rev-vdW-DF2 gives the reaction COOH* → COH* + O* on W(110) (remark: not checked against measurements) a reaction energy with each species adsorbed separately of -1.68 eV. r²SCAN + a wind-force scattering model predicts that the vacancy-mediated Al self-diffusion jump in AlHf [Cmcm, no. 63] (hop length 2.62 Å, hop vector (0, 0.14, 0.5) in units of the lattice vectors a, b, c) (remark: this method missed its lab check; its sign is often wrong in transition metals) has an electron-wind parameter K = ρZ_wind for I ∥ jump vector, counted negative when the wind drives the atom along the electron flow of -85 micro-ohm cm, an electron-wind coefficient K = Z*_wind ρ for current along b (negative for a push along the electron flow) of -48 micro-ohm cm and a wind-force parameter K = Z*w ρ for c-axis current (negative when the electron wind pushes the atom along the electron flow) of -104 micro-ohm cm.